With DD-RSH-CAM, we obtain for silver at an interstitial site in gallium antimonide a nearest-neighbor Ag-Ga distance (charge state +1) of 2.72 Å.